Calculated properties

Calculations on an O vacancy near the interface of HfO2/SiO2 on the Si(110) substrate (site bound to 2 Si in amorphous SiO2, 2.5 Å from interface 1, where SiO2 meets the upper (110) face of silicon) with hybrid DFT (HSE06) (remark: one site in one model) yield a net spin magnetic moment in charge state +2 of 0.00 μ_B and a minimum silicon–silicon separation across the vacancy in the +2 charge state of 4.06 Å. With hybrid DFT (HSE06), we obtain for an As dangling bond (backed by two Ga and one In) with added H near the interface of Al2O3 on In0.5Ga0.5As(110) (1.0 Å into the In0.5Ga0.5As from interface 2, the lower (110) face of In0.5Ga0.5As against Al2O3) (remark: one site in one model) a net spin magnetic moment in charge state -1 of 1 μ_B and a Hirshfeld spin moment of the Ga atom carrying the most spin, charge state -1 of 0.33 μ_B. Calculations on Al-site Zn near the a-Al2O3/a-InGaZn4O7 interface (d = 5.2 Å from interface 1 into a-Al2O3, local coordination 4 × O) with hybrid DFT (HSE06) (remark: one site in one model) yield a net spin magnetic moment in charge state +1 of 0.00 μ_B, a distance from the Zn atom to its nearest bonded neighbor, O, in the +1 charge state of 1.853 Å and an IAO partial charge on Zn (charge state +1) of 1.55 e. With hybrid DFT (HSE06), we obtain for an O vacancy decorated with 2 H near the interface of amorphous SiO2 on amorphous InGaZnO4 (model no. 2) (d_int = 2.3 Å (in a-InGaZnO4, from interface #1)) (remark: one site in one model) a net spin magnetic moment in charge state +2 of 0.00 μ_B. With hybrid DFT (HSE06), we obtain for a Si dangling bond back-bonded to three O atoms near the interface of SiO2 on Si0.75Ge0.25(110) strained to Si (d_int = 4.3 Å (in a-SiO2, from interface #2)) (remark: one site in one model) a net spin magnetic moment in charge state -1 of 0.00 μ_B, a distance from the Si atom to its nearest bonded neighbor, O, in the -1 charge state of 1.695 Å and an IAO partial charge on Si (charge state -1) of 0.83 e. Calculations on B substituting for the Si atom at a dangling-bond site (three Si back bonds) near the HfO2/Si(001) interface (0.6 Å beneath the top (001) surface of Si in contact with HfO2, interface 1) with hybrid DFT (HSE06) (remark: one site in one model) yield a net spin magnetic moment in charge state -1 of 1 μ_B, a distance from the B atom to its nearest bonded neighbor, Si, in the -1 charge state of 2.014 Å, an IAO partial charge on B (charge state -1) of -0.72 e and a Hirshfeld spin moment of the B atom carrying the most spin, charge state -1 of 0.39 μ_B. With hybrid DFT (HSE06), we obtain for a Si vacancy near the interface of SiO2 on Si(001) under 1.5% biaxial tension (2.1 Å into the Si from interface 1, at a site bonded to 4 Si) (remark: one site in one model; the defect moves or rebonds away from this site) a net spin magnetic moment in charge state -2 of 0.00 μ_B and a minimum silicon–silicon separation across the vacancy in the -2 charge state of 2.43 Å. With DFT (r2SCAN), we obtain for amorphous SiOₓ (x = 1.5) containing one interstitial Sn atom (q = +2, average of the lowest-energy sites of the cells) (remark: the glass is a bond-switching model) a total spin magnetic moment of 0 μ_B.